PBEsol ΔSCF on r2SCAN geometries predicts that a Sc-on-Al substitution adjacent to a N vacancy (ScAl–VN) in AlN (aluminum nitride) (charge +3, atom: Sc with 4 N at 2.00 to 2.86 Å, part of the defect) (remark: such values missed their lab check, which had only other elements) has a Sc 2p core-level binding energy shift relative to substitutional Sc on the Al site in charge state 0 of 2.18 eV.